amorphous InGaZnO4 of low density (5.53 g/cm³), 24 Zn atoms, defect-free, quenched sample 3; HSE06 on r2SCAN geometries (remark: such values missed their lab check; a learned potential made the glass); mean size of the quadrupole coupling C_Q of ⁶⁷Zn (over all): 27.7 MHz; mean size of the quadrupole coupling C_Q of ⁶⁷Zn (over the 3 bonded to 3 O): 53.4 MHz; mean size of the quadrupole coupling C_Q of ⁶⁷Zn (over the 17 bonded to 4 O): 24.5 MHz; mean size of the quadrupole coupling C_Q of ⁶⁷Zn (over the 4 bonded to 5 O): 21.8 MHz